DFT results

When a defect pair of the O vacancy and Sc on the Zr site in monoclinic ZrO2 (space group #14) (charge 0, spin 1/2, on the O site with 3 Zr at a mean 2.09 Å, about C1 symmetry, nucleus: Zr with 7 O at 2.06 to 2.27 Å, 3.4 Å from the atom with the most spin) is calculated with PBEsol on HSE06 geometries (remark: hardly checked against measurements for such a metal; the orbital term is left out, and may be large; the isotropic part lacks core polarization), the ⁹¹Zr dipolar hyperfine term T (A∥ = a_iso + 2T) is -0.40 MHz.
When La on Hf's site next to W on Hf's site in HfZrO4 (space group Pc) (polar orthorhombic phase, Hf and Zr in alternate (001) planes, charge -1, spin 1, about C1 symmetry, nucleus: Zr with 7 O at 2.01 to 2.34 Å, 3.44 Å from the atom with the most spin) is calculated with DD-PBE0 on HSE06 geometries (remark: hardly checked against measurements for such a metal; the isotropic part lacks core polarization), the ⁹¹Zr dipolar hyperfine term T (A∥ = a_iso + 2T) is -0.44 MHz.